Calculated properties

r²SCAN-D4/SMD//B3LYP-D4 run on the aqueous cleavage of the Si-O bond of Si(OH)2F-OSiH3 (a cluster model of SiO2) by water (helped by H2SO4), 3 further explicit waters, etchant at 1 mol/L, its parts already together, associative path (remark: this method missed its lab check; the change with temperature is unreliable) finished: log10 of the Eyring rate per bond in s⁻¹ (80 °C, 1 mol/L of preassociated etchant) = 2.0, log10 of the Eyring rate per bond in s⁻¹ (160 °C, 1 mol/L of preassociated etchant) = 2.0
ωB97M-V/C-PCM//B3LYP-D4 run on the aqueous cleavage of the Si-N bond of Si(NH2)F2-N(SiH3)2 (a cluster model of silicon nitride) by water (helped by H3PO4), 3 further explicit waters, etchant at 1 mol/L, associative path (remark: this method missed its lab check; the change with temperature is unreliable; probably overstates the barrier, as another protonated group would leave first; ωB97M-V's Si-N barriers are far below those from measured etch rates) finished: log10 of the Eyring rate per bond in s⁻¹ (80 °C, 1 mol/L of etchant) = 1.7, log10 of the Eyring rate per bond in s⁻¹ (160 °C, 1 mol/L of etchant) = 3.1
LC-ωPBE-D3(BJ)/SMD//B3LYP-D4 run on aqueous oxidation of the Si-Si bond of SiH2(OH)-SiH2PH2 (a cluster model of phosphorus-doped silicon) by H2O2, stepwise oxidation mechanism, 3 additional explicit waters, etchant concentration 1 mol/L (remark: this method missed its lab check; the change with temperature is unreliable) finished: log10 of the Eyring rate per bond in s⁻¹ (80 °C, 1 mol/L of etchant) = -5.1
PBE0-D3(BJ)/SMD//B3LYP-D4 run on the aqueous cleavage of the Si-H bond of SiH(SiH3)2-H (a cluster model of silicon) by water, no further explicit waters, etchant at 1 mol/L, direct path with no adduct (remark: this method missed its lab check; the change with temperature is unreliable) finished: log10 of the Eyring rate per bond in s⁻¹ (80 °C, in pure water) = -13.5, log10 of the Eyring rate per bond in s⁻¹ (160 °C, in pure water) = -9.4
PBE0-D3(BJ)/SMD//B3LYP-D4 run on H₃PO₄ attack on a Ge(OH)₂F-OGe(OH)₃ cluster representing GeO₂ with Ge–O bond rupture in aqueous medium, associative attack at 1 molar etchant, with 3 more water molecules included explicitly (remark: this method missed its lab check; the change with temperature is unreliable) finished: log10 of the Eyring rate per bond in s⁻¹ (80 °C, 1 mol/L of etchant) = 6.7, log10 of the Eyring rate per bond in s⁻¹ (160 °C, 1 mol/L of etchant) = 5.4
PBE0-D3(BJ)/SMD//B3LYP-D4 run on reaction in water of the HF₂⁻ anion with the silicon nitride model compound Si(NH₂)F₂-NH₂ to break the Si–N bond, associative attack at 1 molar etchant, with 3 more water molecules included explicitly (remark: this method missed its lab check; the change with temperature is unreliable; ωB97M-V's Si-N barriers are far below those from measured etch rates) finished: log10 of the Eyring rate per bond in s⁻¹ (80 °C, 1 mol/L of etchant) = 5.7
r²SCAN-D4/SMD//B3LYP-D4 run on the aqueous cleavage of the Si-C bond of Si(OH)3-C≡CH (a cluster model of a low-k film, as made or after a plasma) by HF2⁻, 3 further explicit waters, etchant at 1 mol/L, associative path (remark: this method missed its lab check; the change with temperature is unreliable; B3LYP-D4 and ωB97M-V disagree, so the saddle may be misplaced) finished: log10 of the Eyring rate per bond in s⁻¹ (80 °C, 1 mol/L of etchant) = 3.6
ωB97M-V/C-PCM//B3LYP-D4 run on reaction of H₃O⁺(aq) with the InAs model cluster InCl₂(H₂O)-AsH₂ that hydrolyzes the In–As bond, reactants plus 3 explicit H2O, etchant conc. 1 M, hydrolysis route (remark: this method missed its lab check; the change with temperature is unreliable; the metal has fewer neighbors than in many solids, so may react far more easily than its film; the metal may hold too few waters; ωB97M-V's barriers on metals are below measured ones) finished: log10 of the Eyring rate per bond in s⁻¹ (80 °C, 1 mol/L of etchant) = -2.3, log10 of the Eyring rate per bond in s⁻¹ (160 °C, 1 mol/L of etchant) = -1.4
LC-ωPBE-D3(BJ)/SMD//B3LYP-D4 run on Si wet-etch reaction in which two HF molecules cleave the Si-Si bond of the model cluster Si(OH)₃-SiH₃ in water, 3 additional explicit water molecules, 1 M preassociated etchant, associative pathway (remark: this method missed its lab check; the change with temperature is unreliable) finished: log10 of the Eyring rate per bond in s⁻¹ (80 °C, 1 mol/L of preassociated etchant) = -3.4
r²SCAN-D4/SMD//B3LYP-D4 run on the aqueous cleavage of the Si-O bond of Si(NH2)(OH)2-OSiH3 (a cluster model of silicon oxynitride) by HF, 3 further explicit waters, etchant at 1 mol/L, associative path (remark: this method missed its lab check; the change with temperature is unreliable; probably overstates the barrier, as another protonated group would leave first) finished: log10 of the Eyring rate per bond in s⁻¹ (80 °C, 1 mol/L of etchant) = 3.2
LC-ωPBE-D3(BJ)/SMD//B3LYP-D4 run on aqueous cleavage of the Ti-N bond of Ti(OH)3-NHTi(OH)3 (a cluster model of the oxidised surface of a nitride of Ti) by acetic acid, pathway with the entering group first bound to the metal, at 1 M etchant with 3 more explicit waters (remark: this method missed its lab check; the change with temperature is unreliable; a lower path may exist; the metal has fewer neighbors than in many solids, so may react far more easily than its film; the metal may hold too few waters; ωB97M-V's barriers on metals are below measured ones; forms with a further bridge, which can be much lower, were left out) finished: log10 of the Eyring rate per bond in s⁻¹ (80 °C, 1 mol/L of etchant) = 9.3
LC-ωPBE-D3(BJ)/SMD//B3LYP-D4 run on cleavage of the Si–N bond by aqueous OH⁻ in the Si(OH)₃-N(CH₃)₂ cluster model of SiCN, associative attack at 1 molar etchant, with 3 more water molecules included explicitly (remark: this method missed its lab check; the change with temperature is unreliable; ωB97M-V's Si-N barriers are far below those from measured etch rates) finished: log10 of the Eyring rate per bond in s⁻¹ (80 °C, 1 mol/L of etchant) = 4.1
DLPNO-CCSD(T)/CBS//B3LYP-D4 plus ωB97M-V/SMD solvation run on aqueous cleavage of the Si-O bond of Si(OH)3-OH by F⁻ with NH4⁺, 3 additional explicit water molecules, 1 M preassociated etchant, associative pathway (remark: this method missed its lab check; the change with temperature is unreliable) finished: log10 of the Eyring rate per bond in s⁻¹ (80 °C, 1 mol/L of preassociated etchant) = 3.7
r²SCAN-D4/SMD//B3LYP-D4 run on H₃O⁺-assisted cleavage of the Si–N bond of Si(OH)₃-NHSiF₃ (a Si3N4 model cluster) by HF in water, 3 additional explicit water molecules, 1 M preassociated etchant, associative pathway (remark: this method missed its lab check; the change with temperature is unreliable; ωB97M-V's Si-N barriers are far below those from measured etch rates) finished: log10 of the Eyring rate per bond in s⁻¹ (80 °C, 1 mol/L of preassociated etchant) = 3.7
r²SCAN-D4/SMD//B3LYP-D4 run on aqueous cleavage of the Si-H bond of Si(OSiH3)3-H (a cluster model of silicon's native oxide) by HF with HCl, 3 additional explicit water molecules, 1 M preassociated etchant, associative pathway (remark: this method missed its lab check; the change with temperature is unreliable) finished: log10 of the Eyring rate per bond in s⁻¹ (80 °C, 1 mol/L of preassociated etchant) = -2.0
LC-ωPBE-D3(BJ)/SMD//B3LYP-D4 run on NH₃-assisted SiF₃-N(SiH₃)₂ + H2O reaction (aqueous Si–N cleavage, silicon nitride cluster model), associative attack at 1 molar etchant, with 3 more water molecules included explicitly (remark: this method missed its lab check; the change with temperature is unreliable; ωB97M-V's Si-N barriers are far below those from measured etch rates) finished: log10 of the Eyring rate per bond in s⁻¹ (80 °C, 1 mol/L of etchant) = 4.8
r²SCAN-D4/SMD//B3LYP-D4 run on the aqueous cleavage of the Ga-O bond of [Ga(OH)3-OSi(OH)3]⁻ (a cluster model of a silicate of Ga) by OH⁻, 3 further explicit waters, etchant at 1 mol/L, hydrolysis (remark: this method missed its lab check; the change with temperature is unreliable; continuum solvation is poor at so high a charge; the metal has fewer neighbors than in many solids, so may react far more easily than its film; the metal may hold too few waters; ωB97M-V's barriers on metals are below measured ones; forms with a further bridge, which can be much lower, were left out) finished: log10 of the Eyring rate per bond in s⁻¹ (80 °C, 1 mol/L of etchant) = 7.3
r²SCAN-D4/SMD//B3LYP-D4 run on aqueous cleavage of the Si-C bond of Si(OH)3-CH2NH2 (a cluster model of a low-k film, as made or after a plasma) by water, microsolvated by 3 additional waters, in pure water, associative channel (remark: this method missed its lab check; the change with temperature is unreliable) finished: log10 of the Eyring rate per bond in s⁻¹ (80 °C, in pure water) = -2.6, log10 of the Eyring rate per bond in s⁻¹ (160 °C, in pure water) = -1.2
r²SCAN-D4/SMD//B3LYP-D4 run on hydrolysis of the Si–F bond in SiH(SiH₃)₂–F (a cluster model of halogen-etched silicon) in aqueous solution, microsolvated by 3 additional waters, in pure water, associative channel (remark: this method missed its lab check; the change with temperature is unreliable) finished: log10 of the Eyring rate per bond in s⁻¹ (80 °C, in pure water) = 3.0, log10 of the Eyring rate per bond in s⁻¹ (160 °C, in pure water) = 3.2
PBE0-D3(BJ)/SMD//B3LYP-D4 run on aqueous cleavage of the Si-Si bond of SiH-Si across the dimer of a nine-atom cage cut from Si(100) and capped with H (a cluster model of silicon) by water, model with 3 extra explicit waters, reacting directly in pure water without forming an adduct (remark: this method missed its lab check; the change with temperature is unreliable) finished: log10 of the Eyring rate per bond in s⁻¹ (80 °C, in pure water) = -2.0, log10 of the Eyring rate per bond in s⁻¹ (160 °C, in pure water) = -0.6
ωB97M-V/C-PCM//B3LYP-D4 run on aqueous cleavage of the Si-Si bond of SiH2(OH)-SiH2PH2 (a cluster model of phosphorus-doped silicon) by OH⁻, associative attack at 1 molar etchant, with 3 more water molecules included explicitly (remark: this method missed its lab check; the change with temperature is unreliable) finished: log10 of the Eyring rate per bond in s⁻¹ (80 °C, 1 mol/L of etchant) = 5.8
ωB97M-V/C-PCM//B3LYP-D4 run on the aqueous oxidation of the Si-Si bond of SiH2-SiH2 in the ring SiH2(SiH2)3 (a cluster model of amorphous silicon) by HO2⁻, 3 further explicit waters, etchant at 1 mol/L, multistep oxidation (remark: this method missed its lab check; the change with temperature is unreliable) finished: log10 of the Eyring rate per bond in s⁻¹ (80 °C, 1 mol/L of etchant) = 6.5
r²SCAN-D4/SMD//B3LYP-D4 run on H₂SO₄-assisted Si(OH)₃-N(SiH₃)₂ + H2O reaction (aqueous Si–N cleavage, silicon nitride cluster model), 3 additional explicit water molecules, 1 M preassociated etchant, associative pathway (remark: this method missed its lab check; the change with temperature is unreliable; ωB97M-V's Si-N barriers are far below those from measured etch rates) finished: log10 of the Eyring rate per bond in s⁻¹ (80 °C, 1 mol/L of preassociated etchant) = 3.7, log10 of the Eyring rate per bond in s⁻¹ (160 °C, 1 mol/L of preassociated etchant) = 3.5
ωB97M-V/C-PCM//B3LYP-D4 run on aqueous cleavage of the Ge-Ge bond of Ge(GeH3)(OH)2-GeH3 (a cluster model of germanium) by F⁻ with NH4⁺, 3 additional explicit water molecules, 1 M preassociated etchant, associative pathway (remark: this method missed its lab check; the change with temperature is unreliable; ωB97M-V's barriers for Ge and SiGe are far above those from measured etch rates) finished: log10 of the Eyring rate per bond in s⁻¹ (80 °C, 1 mol/L of preassociated etchant) = -5.4